Simulation summary

tetradymite-type Bi2Se2Te by r2SCAN meta-GGA (remark: doubtful: it includes the strain energy of another functional's geometry) → total energy with respect to the Pm structure 12.21 meV per atom